First-principles data

| compound | symmetry | functional | result |
|---|---|---|---|
| TiNi4Ga | C2/m | GGA-PBEsol | volume 11.6 Å³/atom |
| TiAl4 | I4/mmm | PET-OMAD-S (machine-learned potential) | ΔEf -0.16 eV per atom |